First-principles data

At the DFT-PBE level, wurtzite AlN (P6₃mc, No. 186) (uniaxial ε_[112̄0] = +2%, ε_⊥ = 0) shows an energy difference ΔE with respect to the unstrained lattice of 4.711 meV/atom and a σ (uniaxial, tension positive) of 7.154 GPa. At the revPBE level, B2 PdAl (P = 5 GPa) shows a V/N of 14.3 Å^3/atom. At the DFT-PBEsol level, a 2D slab of NiO shows a ⟨d_NN⟩ of 1.888 angstrom, a thickness t measured between outermost atomic centres of 3.171 angstrom, a unit-cell edge length a of 2.669 angstrom and a ⟨d_NN⟩ (Ni site, 3-fold coordination) of 1.888 angstrom. At the DFT-r2SCAN level, a 2D slab of TiSnS₄ (remark: without LO-TO splitting) shows a highest optical phonon frequency at Γ of 375 1/cm. According to LAK, Hf₅TiN₆ (C2/m, No. 12) (remark: doubtful: it includes the strain energy of another functional's geometry) has a ΔE_f of -1.80 eV atom⁻¹. According to DFT-r2SCAN, Fe₄O₃F₅ (Amm2, No. 38) (remark: doubtful) has an electronic density of states near the Fermi level (within about 0.4 eV) of 0.284 states/eV per atom and a DOS spin polarization near E_F of 9.72 %. At the PET-OMat-S (machine-learned potential) level, ordered Sc₀.₅In₀.₅N (R3̄m, No. 166) shows a single-crystal elastic constant C44 of 74.33 GPa. According to PBEsol+D3(BJ), K4SnS4 (P-43m) (-0.75% biaxial strain in the (001) plane) (remark: doubtful) has a reciprocal of the direction-averaged inverse hole effective mass of 3.239 m0. At the rVV10 level, Li₄Fe₄As₃Bi (P4mm, No. 99) (alternating spin-up and spin-down (100) planes) shows a magnetic moment of 0.00 μB/atom. At the DFT-PBE level, Ga₃PAs₂ (I4̄m2, No. 119) shows a unit-cell edge length a of 4.009 angstrom, a c of 16.97 angstrom, a crystal density of 4.749 g/cm³ and a ⟨d_NN⟩ of 2.443 angstrom. According to r²SCAN+D3(BJ), GaBNAs (P6̄m2, No. 187) has a crystal density of 4.019 g/cm³, a ⟨d_NN⟩ of 1.886 angstrom, a unit-cell edge length a of 3.267 angstrom, a c of 7.574 angstrom and a ⟨d_NN⟩ (As site, 3-fold coordination) of 1.886 angstrom. According to DFT-PBEsol, ordered W₀.₅Mo₀.₅O₃ (Pmm2, No. 25) ((001) biaxial strain, ε_∥ = +2.4%, ε_⊥ = 0) (remark: doubtful: the gap is so narrow that the bands may be crossed or inverted) has a calculated energy gap of 0.08 eV. At the DFT-PBE level, ZnCo₂Te₄ (Fd3̄m, No. 227) (remark: doubtful) shows a ΔE_f of -0.19 eV atom⁻¹. According to r²SCAN+D4, ordered Mg₀.₅Zn₀.₅O (P3m1, No. 156) ((101̄0) biaxial strain, ε = -2%) has an average electron effective mass of 0.33 m0. According to DFT-PBE, ordered Ge₁.₅Si₁.₅N₄ (P6̄, No. 174) ((0001) biaxial strain, ε_∥ = +3.6%, ε_⊥ = 0) has a calculated energy gap of 2.01 eV. According to DFT-PBE, RhPtO4 (Pmmm) (+2.4% biaxial strain in the (001) plane) has an electronic density of states near the Fermi level (within about 0.4 eV) of 0.629 states/eV per atom, an energy difference ΔE with respect to the unstrained lattice of 18.63 meV/atom and an average in-plane stress (tensile positive) of 11.05 GPa. At the DFT-PBEsol level, Ta2Nb2AsP3 (Pmm2) shows a calculated energy gap of 0.00 eV. At the PBE+D3 level, ordered Al₀.₇₅In₀.₂₅P (P4̄3m, No. 215) ((001) biaxial strain, ε = -0.5%) shows a V/N of 21.7 Å^3/atom. According to PET-MAD-S 1.6 (machine-learned potential), InGa₂NSb₂ (I4̄m2, No. 119) has a single-crystal elastic constant C11 of 58.98 GPa, a single-crystal elastic constant C12 of 66.21 GPa, a single-crystal elastic constant C13 of 56.37 GPa, a single-crystal elastic constant C33 of 86.39 GPa and a single-crystal elastic constant C44 of 9.07 GPa. According to PET-MAD-S 1.6 (machine-learned potential), GeSn₂N₄ (I4̄2d, No. 122) has a G_H of 62.53 GPa, a Young's modulus (Voigt–Reuss–Hill average) of 157.9 GPa, a single-crystal elastic constant C11 of 137.9 GPa, a single-crystal elastic constant C12 of 100.1 GPa, a single-crystal elastic constant C13 of 83.60 GPa and a single-crystal elastic constant C33 of 193.8 GPa. According to DFT-r2SCAN, CoIrAl₅ (Cm, No. 8) has a calculated energy gap of 0.00 eV. At the DFT-PBEsol level, PtIr₂Al₆ (Pmmm, No. 47) ((001) biaxial strain, ε = +1%) shows a unit-cell edge length a of 2.833 angstrom, a cell length b of 4.308 angstrom, a c of 12.76 angstrom, a crystal density of 7.905 g/cm³, a ⟨d_NN⟩ of 2.557 angstrom and a shortest Pt nearest-neighbour distance of 2.578 angstrom. At the DFT-PBE level, YPtZn (I4mm, No. 107) shows a V/N of 19.6 Å^3/atom. According to DFT-PBEsol, HfSi₂ (Immm, No. 71) has a bulk modulus B of 143 GPa. According to DFT-PBE, BaTaNb₂O₆ (Cm, No. 8) has a ΔE_f of -2.28 eV atom⁻¹. According to DFT (LDA), In₃P₂Sb (P3m1, No. 156) has a V/N of 27.6 Å^3/atom. According to DFT-PBEsol, ReRu (R3̄m, No. 166) has a crystal density of 17.06 g/cm³, a ⟨d_NN⟩ of 2.703 angstrom, a unit-cell edge length a of 2.703 angstrom, a c of 13.26 angstrom and a minimum nearest-neighbour distance for Ru of 2.703 angstrom. At the PET-OMat-S (machine-learned potential) level, CoPd (Pm3̄m, No. 221) shows a ΔE_f of 0.19 eV atom⁻¹. According to DFT-PBE, wurtzite GaP has a lowest optical phonon frequency at Γ (imaginary shown as negative) of 76.89 1/cm. According to HSE06@PBE, Cs₄SnS₄ (P4̄3m, No. 215) (ε_[110] = +0.75%, uniaxial) has a calculated energy gap of 3.19 eV. According to RPBE, BaC₈ (Fddd, No. 70) has a ΔE_f of -0.16 eV atom⁻¹. At the DFT-PBEsol level, ZrWO₅ (I4mm, No. 107) (P = 5 GPa) shows a V/N of 18.7 Å^3/atom.